{"formula": "Nb₃CaBa₄O₁₂", "sg": "Im3̄m", "xc": "r2SCAN", "EFG Vzz (Ba) [×10²¹ V/m²]": 1.60, "ηQ(Ba)": 0.00, "magnitude of CQ(Ba) [MHz]": 9.13, "position of the highest-frequency peak in the barium NQR spectrum [MHz]": 4.57, "EFG Vzz (Ca) [×10²¹ V/m²]": 0.00, "EFG Vzz (Nb) [×10²¹ V/m²]": -21.3}
{"formula": "Ag(C₆H₄N₂)₂(NO₃)", "sg": "C2", "xc": "r2SCAN+rVV10", "EFG Vzz (Ag) [×10²¹ V/m²]": -17.8, "ηQ(Ag)": 0.58}